BaPtCuAl intermetallic (R3m, no. 160) / DFT-r2SCAN / CIELAB lightness 79 / redness (a*) 3 / CIELAB b* 9 / CIELAB chroma C* 9
CO3Sc4 (Pm-3m, no. 221) / DFT-r2SCAN / reflectivity at 450 nm 21 % / reflectivity at 550 nm 16 % / reflectivity at 633 nm 61 % / reflectivity at 650 nm 63 %
tantalum rhodium carbide Ta4RhC2 (Cmcm, no. 63) / DFT-r2SCAN / mean Bader atomic volume of tantalum 13.2 Å3 / mean Bader atomic volume of rhodium 20.3 Å3 / mean Bader atomic volume of carbon 11.7 Å3
CaLa2Sc2In5 intermetallic (P4/mbm, no. 127) / DFT-r2SCAN / Ca-3d N(EF) per eV per Ca atom 0.33 / La-5d N(EF) per eV per La atom 0.74 / La-4f N(EF) per eV per La atom 0.16 / Sc-3d N(EF) per eV per Sc atom 0.98 / In-5s N(EF) per eV per In atom 0.049 / In-5p N(EF) per eV per In atom 0.44
bismuth indium sulfide BiIn3S6 (P2_1/m, no. 11) / r²SCAN+rVV10 / mean Bader atomic volume of bismuth 21.3 Å3 / mean Bader atomic volume of indium 16.0 Å3 / mean Bader atomic volume of sulfur 26.9 Å3
mercury zirconium iodide HgZrI2 (R3m, no. 160) / r²SCAN+rVV10 / E above hull 104 meV per atom / cohesive energy 3.10 eV per atom / density ρ 6.86 g/cm³ / formation energy with SOC -0.660 eV per atom
lanthanum indium bromide LaInBr4 (R-3m, no. 166) / r²SCAN+rVV10 / absolute value of the nuclear quadrupole coupling constant of indium 32.6 MHz / highest NQR transition frequency for In 5.44 MHz
scandium iridium boride ScIr2B2 (I4/mmm, no. 139), 193Ir Mössbauer resonance / DFT-r2SCAN / δIS (Ir, rel. to Ir metal) 0.51 mm/s
cobalt tin bromide CoSnBr6 (C2/c, no. 15) / r²SCAN+U+rVV10 shifted to the HSE06 gap / n∞ 2.08 / optical permittivity ε_opt 4.33 / 589 nm refractive index 2.18 / optical birefringence (λ → ∞) 0.033 / birefringence (λ = 589 nm) 0.038 / Abbe coefficient 12
Zr3CoAu intermetallic (C2/m, no. 12) / DFT-r2SCAN / Zr-4d N(EF) per eV per Zr atom 1.08 / Co-3d N(EF) per eV per Co atom 0.65 / Au-5d N(EF) per eV per Au atom 0.13
AsClCu (R-3m, no. 166) / r²SCAN+rVV10 / absolute value of the nuclear quadrupole coupling constant of arsenic 107 MHz / highest NQR transition frequency for As 53.6 MHz / principal EFG component Vzz at the Cl site -5.30 ×10²¹ V/m² / EFG asymmetry parameter η at the Cl site 0.00 / absolute value of the nuclear quadrupole coupling constant of chlorine 10.5 MHz / highest NQR transition frequency for Cl 5.23 MHz
AgPSe2 (P2_12_12_1, no. 19) / r²SCAN+rVV10 / splitting of the top two valence bands 0.00 eV